DFT results

(112̄0) La₇ScTi₈Sb₈O₄₈ surface (P312) by r2SCAN (remark: perhaps lowered by a distortion) => γ_surf 2.07 J m⁻²
(103) KPt₃Ga₄ surface (P4/mmm) by r2SCAN => γ_surf 0.75 J m⁻²
(103) K₂Ca(HF₂)₄ surface (P4/nnc) by r2SCAN => γ_surf 0.23 J m⁻²
(100) InAl₃N₄ surface (Pmn2₁) by r2SCAN => γ_surf 2.17 J m⁻²
(0001) K₂HgAs₆O₁₅ surface (P3) by r2SCAN+rVV10 => γ_surf 0.15 J m⁻²
(112̄0) Hf₃Ta₂Si₃N surface (P6₃/mcm) by r2SCAN => γ_surf 2.36 J m⁻²
(102) AgMg₂AlSe₄ surface (I4̄2m) by r2SCAN+rVV10 => γ_surf 0.62 J m⁻²
(0001) Sc₃MgCu₈ surface (P3m1) by r2SCAN => γ_surf 1.50 J m⁻²
(010) Zr₆Zn₇Al₁₃ surface (Cmmm) by r2SCAN => γ_surf 1.21 J m⁻²
silver hydrogen difluoride (AgHF₂) (Pa3̄), (100) surface plane by r2SCAN => γ_surf 0.15 J m⁻²
Li3MgCd2Te3Br3 (Pmn21), (162) surface by r2SCAN => γ_surf 0.23 J m⁻²
(113) IrPt₃Si₂ surface (P4̄m2) by r2SCAN => γ_surf 2.07 J m⁻²
(106) MgAlTe₂I surface (I4̄2d) by r2SCAN+rVV10 (remark: may be polar) => γ_surf 0.50 J m⁻²
GeTe3 (Pmm2), (021) surface by r2SCAN+rVV10 => γ_surf 0.22 J m⁻²
Be8Se3S5 (P-4), (110) surface by r2SCAN => γ_surf 0.64 J m⁻²
(111) Ag₇MgBeAl₇Te₁₆ surface (P2) by r2SCAN => γ_surf 0.34 J m⁻²
TeSe (P1), (011) surface by r2SCAN+rVV10 => γ_surf 0.27 J m⁻²
Hf4TlGaPbN2 (P3m1), (0001) surface by r2SCAN => γ_surf 1.11 J m⁻²
(110) In₄AsP₃ surface (P4̄3m) by r2SCAN+rVV10 => γ_surf 0.80 J m⁻²
(001) Co₃Ni₂Pt surface (C2/m) by r2SCAN => γ_surf 1.52 J m⁻²
ThZrO4 (Fd-3m), (210) surface by r2SCAN => γ_surf 1.37 J m⁻²
Co6Ir2Ga7Al2 (P-3m1), (0001) surface, no spin by PBEsol => γ_surf 1.20 J m⁻²
(010) Ho₃Pt surface (Pnma) by r2SCAN => γ_surf 1.11 J m⁻²
zinc nitride fluoride (Zn₂NF) (I4̄2d), (101) surface plane by r2SCAN+rVV10 => γ_surf 0.96 J m⁻²